Computed values

* CdZn₂Ga₂O₆ (R3m): PBE crystallographic density D_x 5.926 g/cc, mean nearest-neighbour distance 1.997 angstrom, a-axis length 3.270 angstrom, lattice parameter c 43.44 angstrom, average distance from the Ga site to its first coordination shell 2.034 angstrom